tetragonal NdFe2Si2 (105) in I4/mmm | r²SCAN | surface energy γ 1.7 J/m^2
rhombohedral Ti2FeAl3 (11-23) in R-3m | r²SCAN | surface energy γ 1.8 J/m^2
tetragonal Cs2Cd6S7 (101) in P4_2nm | r2SCAN+rVV10 | surface energy γ 0.6 J/m^2
Ac3AlO6 in P21/c, (112) surface | r²SCAN (remark: perhaps lowered by a distortion) | surface energy γ 1.0 J/m^2